First-principles data

We ran transition-state theory on rev-vdW-DF2//r2SCAN+rVV10 (no better than guessing on published processes) on the initial uptake of tetraisopropoxohafnium with no inhibitor on bare cubic TaN(100), distorted versus amorphous SiO2 with 4.1 OH per nm² (precursor at 10 Pa) (remark: this method missed its lab check on sticking probabilities; first steps on ideal surfaces, not a film's selectivity; one patch of a glass that a learned potential made; the slab has a lower form; this approach missed its lab check on selectivity; uptake on TaN(100) may be too high) and found that its decades of uptake selectivity, TaN(100) over SiO2, at 150 °C is 0.0, its decades of uptake selectivity, TaN(100) over SiO2, at 250 °C is 0.0 and its decades of uptake selectivity, TaN(100) over SiO2, at 350 °C is 0.2.